Q: What does DFT (r2SCAN) give for an O atom (bonded to 1 In and 2 Ga; 3.46 Å from the defect) at an O vacancy holding one H (charge +1; as H on metal; the missing O was bonded to 2 In and 1 Zn; nearest metals In at 2.1 Å, In at 2.1 Å, Zn at 2.7 Å, Zn at 3.6 Å and Zn at 3.6 Å) in amorphous InGaZnO4 of low density (5.53 g/cm³) (remark: not checked against measurements; a learned potential made the glass; without the cell's charged background, about 0.2 eV higher per unit of positive charge; with the core hole its sign may differ)?
A: The initial-state O 1s core-level binding energy shift relative to the O average in the defect-free film is -0.02 eV and the initial-state ΔBE(O 1s) vs. the same atom without the defect is 0.06 eV.